DFT results

- cubic CuZr in Pm-3m: rSCAN average volume per atom 17.2 Å³ per atom